First-principles data

HSE run on Fe3Ga2 (R-3m), (10-11) surface, 13.5 Å film finished: density of states within about 0.2 eV of the Fermi energy = 0.249 states/eV per atom, spin polarisation of the electronic states near the Fermi level = -5.16 %, largest atomic spin magnetic moment = 3.184 μB
GGA-PBEsol run on NiAuSnSb, (11-20)-oriented film, thickness: approx. 10 Å, indexing: ordered cell, substitution: In for outermost Sn finished: density of states within about 0.2 eV of the Fermi energy = 0.553 states/eV per atom